First-principles data

IrRbS2 (P63/mmc, No. 194) | DFT (r2SCAN) | volume per atom 21.1 A^3/atom
PbCo (C2/m, No. 12) | r2SCAN+rVV10 | volume per atom 17.6 A^3/atom
SnCoMnHf (F-43m, No. 216) | BEEF-vdW | elastic constant C44 97.95 GPa | polycrystalline Poisson's ratio ν (Hill average) 0.257 | polycrystalline P-wave velocity 5.160 km s⁻¹ | speed of sound (shear waves, polycrystal) 2.953 km s⁻¹ | Debye temperature ΘD from the average sound velocity 393.7 K
Ni2CuSe6 (C2/m), +2% uniaxial strain along [010], other dimensions held | DFT (PBEsol) | calculated electronic band gap 0.00 eV
PtRh5TaTi (Pmm2, No. 25) | hybrid DFT (HSE06) (remark: without LO-TO splitting) | ω_max(Γ) 247 cm^-1
Sr6N2BiAs (Fm-3m), on the lattice of Sr6N2BiSb | DFT (r2SCAN) | nearest-neighbor distance averaged over all atoms 2.822 angstrom | As-site bond length averaged over the 12 nearest neighbours 3.685 angstrom
Pb7STe6 (C2/m, No. 12), +1% biaxial strain in the (001) plane, other dimensions held | DFT (r2SCAN) | nearest-neighbor distance averaged over all atoms 3.176 angstrom | shortest bond length from S to its first coordination sphere 3.063 angstrom | distance from sulfur to the furthest atom in its first coordination sphere 3.105 angstrom
NbMo3S8 (Imm2) | HSE06+D3(BJ) | electronic DOS in a window of about ±0.4 eV centered on the Fermi energy 0.199 states/eV per atom